Computed values

InNaO [P4/mmm], +2% biaxial strain in (001), no Poisson relaxation; rev-vdW-DF2; electronic DOS in a window of about ±0.2 eV centered on the Fermi energy: 0.228 states/eV per atom; average band velocity magnitude at E$_{F}$: 5.350 10⁵ m/s; E$_{strained}$ − E$_{unstrained}$: 3.697 meV per atom; avg. in-plane stress (+ = tension): 1.651 GPa